DFT results

formula & space group & system & measured & method & remark & result \\
\hline
Ti$_2$SiGeO$_8$ & I$\bar{4}$m2, no. 119 & - & - & DFT (LDA) & - & computed band gap 2.70 eV \\
AsOFCl$_2$ & P2$_1$/c, no. 14 & external pressure of 2 GPa & - & rev-vdW-DF2 & doubtful & hole effective mass m$_h$* harmonically averaged over directions 6.219 m₀ \\
manganese gallium silicide (MnGaSi) & Pnma, no. 62 & - & - & DFT-PBEsol & doubtful: the gap is so narrow that the bands may be inverted & average electron effective mass 0.92 m₀ \\
hafnium tin platinum sulfide (HfSn$_2$PtS$_8$) & P3m1, no. 156 & ε$_{biax}$ = +1.2% in the (0001) plane & - & GW (G0W0 from HSE06) & - & computed direct gap E$_g$,dir 2.356 eV; median optical transition energy 5.595 eV \\
intermetallic Ni$_3$AgPb$_2$Bi & Cm, no. 8 & - & - & MACE-MPA-0 (machine-learned potential) & - & cell volume per atom 19.6 Å³ per atom \\
intermetallic ReRuFeAl & F$\bar{4}$3m, no. 216 & at the lattice parameters of MnRuFeAl & - & MACE-MPA-0 (machine-learned potential) & - & elastic modulus C$_{11}$ 306.1 GPa; elastic modulus C$_{12}$ 312.6 GPa; elastic modulus C$_{44}$ 127.4 GPa \\
intermetallic Sc$_3$Au$_4$ & I4/mmm, no. 139 & at the lattice parameters of Sc$_3$Cu$_4$ & - & DFT-r2SCAN & doubtful: the result may have an error that comes from the set-up or the analysis & elastic modulus C$_{11}$ 210.7 GPa; elastic modulus C$_{12}$ 165.3 GPa; elastic modulus C$_{13}$ 129.9 GPa \\
MnHg3Se4 & P-43m & -0.5% biaxial strain in the (111) plane & - & DFT-PBEsol & - & cell volume per atom 27.4 Å³ per atom \\
AlCo$_3$WZr$_2$Ge$_2$ & Pm, no. 6 & - & - & PET-OMat-S (machine-learned potential) & - & cell volume per atom 14.9 Å³ per atom \\
GeS & Imma, no. 74 & - & GeS (amorphous): density 3.31 g/cm³ (red-brown form, specific gravity) & r²SCAN+D3(BJ) & - & unit cell dimension a 3.421 angstrom; unit-cell edge length b 4.128 angstrom; lattice constant c 14.71 angstrom; mass per unit volume 3.349 g cm⁻³; mean NN distance 2.235 angstrom; shortest Ge–X distance (X in the first shell) 2.235 angstrom \\
O & I4/mmm, no. 139 & relaxed at 4 GPa from an Fmmm cell & - & RPA@r²SCAN & doubtful: the cell's symmetry or starting geometry may have kept it from a lower structure & relative enthalpy ΔH vs. the I4/mmm polymorph 0.030 meV/atom \\
titanium niobium silicide (TiNb$_2$Si$_2$) & P4/mbm, no. 127 & ε$_{biax}$ = -0.75% in the (001) plane & - & DFT (LDA) & - & computed band gap 0.00 eV \\
indium gallium aluminum arsenide (InGaAlAs$_3$) & P3m1, no. 156 & - & - & GW (G0W0 from PBE) & - & computed band gap 0.83 eV \\
CdGeCl4 & C2/m & - & - & GW (G0W0 from HSE06) & - & computed direct gap E$_g$,dir 5.123 eV \\
GaIr$_2$Mn$_2$Ti$_2$Si & C222, no. 21 & up-up-down spin configuration & - & DFT-PBEsol & - & spin polarization near E$_F$ -36.73 %; relative total energy (ferromagnetic start = 0) 0.000 meV per Mn atom \\
lithium aluminum oxide (LiAlO$_2$) & P6$_3$/mmc, no. 194 & external pressure of 8 GPa & LiAlO2 (phase not stated) at ambient pressure: density 2.55 g/cm³ & DFT-HSE06 & - & unit cell dimension a 2.812 angstrom; lattice constant c 10.76 angstrom; mass per unit volume 2.972 g cm⁻³; mean NN distance 1.759 angstrom; shortest O–X distance (X in the first shell) 1.713 angstrom; first-shell O bond distance (max.) 1.895 angstrom \\
intermetallic TiNb$_3$Co$_8$ & P3m1, no. 156 & - & - & vdW-DF & - & net spin moment 0.25 μB/atom \\
intermetallic Pt$_2$AgSn$_4$ & R$\bar{3}$m, no. 166 & - & - & DFT-PBEsol & - & formation energy per atom -0.40 eV/atom \\
manganese tin germanide (Mn$_2$SnGe) & I4mm, no. 107 & ε$_{biax}$ = +1% in the (001) plane & - & r²SCAN-L & - & near-Fermi-level density of states (DOS, window half-width ≈ 0.2 eV) 0.748 states/eV per atom; mean Fermi speed 1.248 10⁵ m/s; strain-induced change in total energy 1.497 meV/atom; average in-plane normal stress (+ tensile, − compressive) 2.262 GPa \\
rhombohedral FrCrTe2 & R-3m, rhombohedral & - & - & DFT-HSE06 & - & average electron effective mass 0.23 m₀ \\
Zn$_3$Hg$_2$SSe$_4$ & R3m, no. 160 & - & - & MACE-MPA-0 (machine-learned potential) & - & formation energy per atom -0.50 eV/atom \\
Na2ScH5 & P4/mmm & - & - & DFT-r2SCAN & - & computed direct gap E$_g$,dir 1.899 eV \\
intermetallic TiCoPtZn & F$\bar{4}$3m, no. 216 & - & - & GAM & not the ground state; without LO-TO splitting & top zone-centre optical mode 252 cm^-1 \\
intermetallic NbVNi$_8$ & Pmmm, no. 47 & - & - & SG4 & - & near-Fermi-level density of states (DOS, window half-width ≈ 0.2 eV) 1.485 states/eV per atom \\